DFT results

Q: What does r2SCAN meta-GGA give for a self-trapped hole (STH) in InIrZrMg [No. 216] (remark: no self-trapped carrier was found)?
A: The trapping energy is 0.00 eV.

Q: What does r2SCAN meta-GGA give for a self-trapped hole in RuIn3 [P42/mnm] (remark: no self-trapped carrier was found)?
A: The trapping energy is 0.00 eV.

Q: What does r2SCAN meta-GGA give for a self-trapped hole (STH) in CdP₂ [No. 98] (remark: no self-trapped carrier was found)?
A: The trapping energy is 0.00 eV.

Q: What does r2SCAN meta-GGA give for a self-localized electron in SnCd₂GeP₄ [No. 82] (remark: no self-trapped carrier was found)?
A: The trapping energy is 0.00 eV.

Task: estimate the r2SCAN meta-GGA result for a self-trapped hole (STH) in zinc-blende SiC (remark: no self-trapped carrier was found).
Answer: trapping energy 0.00 eV

Q: What does r2SCAN meta-GGA give for a self-localized electron in ZnMgS₂ [No. 26] (remark: no self-trapped carrier was found)?
A: The trapping energy is 0.00 eV.

Task: estimate the r2SCAN+rVV10 result for a self-trapped electron in Sr3GeO [Pnma] (remark: no self-trapped carrier was found).
Answer: trapping energy 0.00 eV

Q: What does r2SCAN meta-GGA give for a self-trapped hole (STH) in wurtz-kesterite SnZnLi₂Se₄ (remark: no self-trapped carrier was found)?
A: The trapping energy is 0.00 eV.

Q: What does r2SCAN meta-GGA give for a self-localized electron in KBOF₂ [No. 14] (remark: no self-trapped carrier was found)?
A: The trapping energy is 0.00 eV.

Q: What does r2SCAN meta-GGA give for a self-trapped hole (STH) in CaCN₂ [No. 166]?
A: The trapping energy is 0.17 eV, the level above valence band is 0.86 eV and the distortion energy is 0.69 eV.

Task: estimate the r2SCAN+rVV10 result for a self-localized electron in GaAgSiSe₄ [No. 82] (remark: no self-trapped carrier was found).
Answer: trapping energy 0.00 eV

Task: estimate the r2SCAN+rVV10 result for a self-trapped hole (STH) in Sr₃Te₂S [No. 139] (remark: no self-trapped carrier was found).
Answer: trapping energy 0.00 eV

Task: estimate the r2SCAN meta-GGA result for a self-trapped hole (STH) in monoclinic CoAs₂ (remark: no self-trapped carrier was found).
Answer: trapping energy 0.00 eV

Task: estimate the r2SCAN meta-GGA result for a self-trapped hole (STH) in Sr₃BaF₈ [No. 221].
Answer: trapping energy 1.59 eV, level above valence band 4.37 eV and distortion energy 2.78 eV

Task: estimate the r2SCAN meta-GGA result for a self-localized electron in half-Heusler BiPdY (remark: no self-trapped carrier was found).
Answer: trapping energy 0.00 eV

Q: What does r2SCAN meta-GGA give for a self-trapped hole (STH) in alpha-P₃N₅ [No. 15]?
A: The trapping energy is 0.04 eV, the level above valence band is 0.63 eV and the distortion energy is 0.59 eV.